DFT results

Compound & System & Functional & Remark & Result \\
\hline
N vacancy near the interface of a Si3N4 layer on the polar faces of GaN & 6.0 Å into the GaN from interface 2, the N face, (000-1), of GaN against Si3N4, at a site bonded to 4 Ga & DFT-r2SCAN & one site in one model; the same calculation in HSE06 missed its lab check & U_eff (q = +2) 0.02 eV; U_eff (q = +1) 2.39 eV; U_eff (q = 0) 0.17 eV \\
O vacancy in the interfacial region between Al2O3 and the Ga-terminated GaAs(001) substrate & 4.7 Å into the amorphous Al2O3 from interface 2, the lower cation-terminated (001) face of GaAs against Al2O3, at a site bonded to 4 Al & DFT-r2SCAN & one site in one model; includes a wider rearrangement of the stack; not converged with the cell's size; a lower structure may be missing; the same calculation in HSE06 missed its lab check & U_eff (q = +1) -0.49 eV \\
interstitial O near the a-HfO2/a-In3GaZn2O8 interface & 1.4 Å into the amorphous HfO2 from interface 2, bonded to 2 Hf + 1 O at charge 0, bonded to 2 Hf + 1 Zn at charge -2 & TASK & one site in one model; the defect moves or rebonds away from this site; not converged with the cell's size; the same calculation in HSE06 missed its lab check & U_eff (q = -1) -1.03 eV \\
V_Si near the interface of SiO2 on a strain-relaxed Si0.25Ge0.75(001) substrate & 0.2 Å into the amorphous SiO2 from interface 1, at a site bonded to 2 O + 2 Si & DFT-r2SCAN & one site in one model; the defect moves or rebonds away from this site; includes a wider rearrangement of the stack; not converged with the cell's size; the same calculation in HSE06 missed its lab check & U_eff (q = -1) -0.40 eV \\
N on Si's site near the interface of pseudomorphic Si0.75Ge0.25 on Si(001) & 0.3 Å into the Si0.75Ge0.25 from interface 1, at a site bonded to 1 Ge + 3 Si & HISS & one site in one model; the same calculation in HSE06 missed its lab check & U_eff (q = 0) 0.72 eV \\
an O vacancy near the interface of SiO2 on relaxed Si0.5Ge0.5(001) & 3.1 Å into the amorphous SiO2 from interface 1, at a site bonded to 2 Si & DFT-HSE06 & one site in one model; not converged with the cell's size; this method missed its lab check & U_eff (q = +1) -1.99 eV \\
interstitial O near the a-HfO2/a-InGa3Zn2O8 interface & 0.1 Å into the amorphous HfO2 from interface 2, bonded to 1 In + 2 O at charge +2, bonded to 2 Ga + 1 In + 1 Zn at charge -2 & DFT-HSE06 & one site in one model; the defect moves or rebonds away from this site; its depth differs with its charge; this method missed its lab check & U_eff (q = +1) 0.57 eV; U_eff (q = 0) 1.78 eV \\
interstitial H near the interfaces of ZrO2 over SiO2 on Si(001) & 0.7 Å into the amorphous SiO2 from interface 1, the upper (001) face of Si against SiO2, bonded to 2 Si at charge +1, bonded to 1 Zr at charge -1 & HISS & one site in one model; its rebonding leaves an atom further out short of a bond; its depth differs with its charge; the same calculation in HSE06 missed its lab check & U_eff (q = 0) -1.24 eV \\
N_O defect near the interface between amorphous Al2O3 and the amorphous InGa3Zn2O8 beneath it & 5.2 Å into the amorphous Al2O3 from interface 1, at a site bonded to 4 Al & HISS & one site in one model; not converged with the cell's size; the same calculation in HSE06 missed its lab check & U_eff (q = 0) 0.58 eV \\
interstitial H near the interface of amorphous Al2O3 on ZnO(11-20) & 0.8 Å into the ZnO from interface 1, bonded to 1 O at charge +1, bonded to 2 Zn at charge -1 & HISS & one site in one model; not converged with the cell's size; its depth differs with its charge; the same calculation in HSE06 missed its lab check & U_eff (q = 0) -4.00 eV \\
O vacancy in the near-interface region of the SiO2/4H-SiC stack with polar interfaces, model 3 & 0.8 Å into the amorphous SiO2 from interface 1, the Si face, (0001), of 4H-SiC against SiO2, at a site bonded to 2 Si & DFT-r2SCAN & one site in one model; the carrier is trapped on other atoms nearby; the same calculation in HSE06 missed its lab check & U_eff (q = 0) 4.38 eV \\
O interstitial near the SiO2–Si(111) interface & 0.7 Å into the Si from interface 2, bonded to 2 Si at charge 0, bonded to 2 Si at charge -2 & TASK & one site in one model; its rebonding leaves an atom further out short of a bond; the defect moves or rebonds away from this site; its depth differs with its charge; the same calculation in HSE06 missed its lab check & U_eff (q = -1) -1.99 eV \\
interstitial O near the orthorhombic Hf0.5Zr0.5O2(100)/amorphous SiO2 interface & 0.4 Å into the orthorhombic Hf0.5Zr0.5O2 from interface 1, bonded to 1 Hf + 2 O at charge +2, bonded to 1 Hf + 1 Si + 1 Zr at charge -2 & TASK & one site in one model; the defect moves or rebonds away from this site; the same calculation in HSE06 missed its lab check & U_eff (q = -1) -1.08 eV \\
Al vacancy near the interface of pseudomorphic Al0.5Ga0.5N on GaN(0001) & 1.0 Å into the Al0.5Ga0.5N from interface 2, the N face, (000-1), of GaN against Al0.5Ga0.5N, at a site bonded to 4 N & HISS & one site in one model; the defect moves or rebonds away from this site; not converged with the cell's size; a broken-symmetry spin state; the same calculation in HSE06 missed its lab check & U_eff (q = +2) -0.92 eV \\
In_Hf defect near the interface between amorphous HfO2 and the amorphous In2O3 beneath it & 5.4 Å into the amorphous HfO2 from interface 1, at a site bonded to 7 O & DFT-HSE06 & one site in one model; includes a wider rearrangement of the stack; involves a charge at which the stack's own anions bond to each other; this method missed its lab check & U_eff (q = 0) -0.78 eV \\
interstitial H near the interface of HfO2 on GaAs(110) & 5.4 Å into the amorphous HfO2 from interface 1, the upper (110) face of GaAs against HfO2, bonded to 1 O at charge +1, bonded to 2 Hf at charge -1 & HISS & one site in one model; the H stays a proton, with its electrons on the stack's own atoms; the same calculation in HSE06 missed its lab check & U_eff (q = 0) -3.01 eV \\
near-interfacial V_O center in the Al2O3 (amorphous)/β-Ga2O3(-201) stack & 3.3 Å into the β-Ga2O3 from interface 1, at a site bonded to 3 Ga & DFT-r2SCAN & one site in one model; the same calculation in HSE06 missed its lab check & U_eff (q = +1) -0.29 eV \\
interstitial H near the interface of nitrided SiO2 on Si0.75Ge0.25(110) strained to Si & 9.5 Å into the Si0.75Ge0.25 from interface 1, bonded to 2 Si at charge +1, bonded to 1 Si at charge -1 & DFT-r2SCAN & one site in one model; the same calculation in HSE06 missed its lab check & U_eff (q = 0) -0.27 eV \\
interstitial oxygen in amorphous gallium zinc oxide (Ga:Zn = 1:5) & at a site where it rests at charge 0 as a peroxide ion, with O bonded to Ga at 1.93 Å, Zn at 2.03 Å, Zn at 2.18 Å, and O bonded to Zn at 2.07 Å, Ga at 2.25 Å & HISS & a learned potential made the glass; not checked against measurements, and a related check on crystals missed; a single hole may be bound too weakly; one site in one model; includes a lasting rearrangement of the glass & correlation energy U including structural relaxation -0.49 eV \\
Ge vacancy near the interface of a HfO2/SiO2 bilayer on Si0.75Ge0.25(001) strained to match Si & 7.3 Å into the Si0.75Ge0.25 from interface 4, the lower (001) face of Si0.75Ge0.25 against SiO2, at a site bonded to 1 Ge + 3 Si & DFT-HSE06 & one site in one model; a nearby site is lower; a lower state of another sort isn't counted; the defect moves or rebonds away from this site; not converged with the cell's size; this method missed its lab check & U_eff (q = +1) 0.30 eV; U_eff (q = 0) 0.32 eV \\
C interstitial near the Si4O5N2–Si(001) interface & 0.7 Å into the Si from interface 2, bonded to 1 H + 3 Si at charge +2, bonded to 3 Si at charge -2 & DFT-r2SCAN & one site in one model; includes a wider rearrangement of the stack; its rebonding leaves an atom further out short of a bond; the defect moves or rebonds away from this site; the same calculation in HSE06 missed its lab check & U_eff (q = 0) 1.04 eV \\
O on As's site near the interface of Al2O3 on As-terminated In0.5Ga0.5As(001) & 7.3 Å into the In0.5Ga0.5As from interface 1, the upper As-terminated (001) face of In0.5Ga0.5As against Al2O3, at a site bonded to 2 Ga + 2 In & DFT-HSE06 & one site in one model; this method missed its lab check & U_eff (q = 0) -0.46 eV \\
interstitial O in amorphous In-Ga-Zn oxide (In:Ga:Zn = 5:1:6) & at a site where it rests at charge 0 as a peroxide ion, with O bonded to Ga at 1.88 Å, In at 2.37 Å, and O bonded to Zn at 2.01 Å, Zn at 2.12 Å, In at 2.36 Å & HISS & a learned potential made the glass; not checked against measurements, and a related check on crystals missed; a single hole may be bound too weakly; one site in one model; includes a lasting rearrangement of the glass & correlation energy U including structural relaxation 0.07 eV \\
O at an interstitial site in a-InGaZnO4 & at a site where it rests at charge 0 as a peroxide ion, with O bonded to Ga at 1.88 Å, Zn at 2.07 Å, and O bonded to Zn at 2.00 Å, Zn at 2.22 Å & DFT-HSE06 & a learned potential made the glass; not checked against measurements, and a related check on crystals missed; a single hole may be bound too weakly; one site in one model; includes a lasting rearrangement of the glass; a lower form of another sort isn't counted & correlation energy U including structural relaxation -0.63 eV \\